First-principles data

| formula | symmetry | method | refractive index at 589 nm including excitonic effects |
|---|---|---|---|
| MgCdO2 | Pmmn, orthorhombic | HSE06+BSE | 2.233 |